With r2SCAN meta-GGA, we obtain for InGaAs2 covered by amorphous BaO (remark: a learned potential made the glass; this method failed its lab check) a volumetric mass density of the gate dielectric of 5.281 g cm⁻³ and an optical dielectric constant of the insulator of 3.736.
With r²SCAN + SOC, we obtain for La2Fe9Al [Cmmm] a m_orb(La) for M ∥ b of -0.014 μB, a m_orb(Al) for M ∥ b of -0.004 μB, a m_orb(La) for M ∥ a of -0.016 μB and a m_orb(Al) for M ∥ a of -0.003 μB.
Calculations on O-site C in hexagonal perovskite Ta4Ba5O15 (site 3e at 0.5 0 0, in the growth that favours it most) with r²SCAN with HSE06 band edges (remark: further charges may be stable) yield a formation energy at the VBM for charge state +4 of -4.85 eV, a formation energy at the VBM for charge state +3 of -2.35 eV, a formation energy at the VBM for charge state +2 of -0.56 eV and a formation energy at the VBM for charge state +1 of 1.74 eV.
With r²SCAN+rVV10 shifted to the HSE06 gap, we obtain for RbCuRuCl6 [C2] a refractive index at 589 nm of 0.99.
With r²SCAN + SOC, we obtain for WMo2Se4S2 [P3m1] (remark: The undoped crystal's own electrons and holes change the coefficient by 10 μV/K or more up to 10¹⁹ per cm³ at 900 K, and the second set's often at heavier doping and lower temperature too. Those values hang on the gap, and on giving electrons and holes the same relaxation time. r2SCAN usually makes a gap too narrow. HSE06 gives these bands a gap of 1.13 eV) an intrinsic electrical conductivity in the c direction divided by the relaxation time at 600 K of 0.00030 ×10¹⁸ per Ω m s and an intrinsic electrical conductivity in the c direction divided by the relaxation time at 900 K of 0.0066 ×10¹⁸ per Ω m s.
With r²SCAN with HSE06 band edges, we obtain for an O-site vacancy in orthorhombic Mg2SiO4 [#36] (site 4a at 0 0.29 0.64, in the growth that favours it most) (remark: further charges may be stable) a formation energy at the VBM for charge state +2 of -5.45 eV, a formation energy at the VBM for charge state +1 of -1.66 eV and a formation energy at the VBM for charge state 0 of 2.40 eV.
With r²SCAN with hybrid band edges, we obtain for 4H-SiC covered by amorphous Al0.7Si0.3O0.37N0.86 (remark: a learned potential made the glass; this method missed its lab check) a hole barrier height of 0.596 eV.
Calculations on hexagonal CuNi6Fe [#187] with r²SCAN + SOC yield a magneto-crystalline anisotropy energy density K_MCA of 0.36 MJ/m³, an anisotropy energy E_ani of 0.028 meV per magnetic atom, an anisotropy field of 0.95 T, a magnetic hardness parameter κ of 0.70 and a theoretical maximum energy product of 183 kJ/m³.
Calculations on monoclinic IrUS4 [#10] with r²SCAN+rVV10 yield a monolayer IP of 6.04 eV, a χ (monolayer) of 5.28 eV, a layer thickness d (between outermost atomic centres) of 3.05 angstrom and a relaxation strain of the exfoliated layer of 0.0 %.
With r²SCAN+rVV10, we obtain for monolayer BiOBr on VS2 a VL shift on addition of the two-dimensional layer of -0.117 eV.
With r2SCAN meta-GGA, we obtain for LiAg2PbF8 [P1] an average electron effective mass of 4.00 m₀.
Calculations on the 193Ir nuclear gamma resonance (NGR) spectrum of hexagonal IrNbP [#189] with r2SCAN meta-GGA yield an iridium quadrupole splitting Δ of -2.22 mm/s, an EFG Vzz (Ir) of -14.3 ×10²¹ V/m² and an EFG asymmetry (Ir) of 0.21.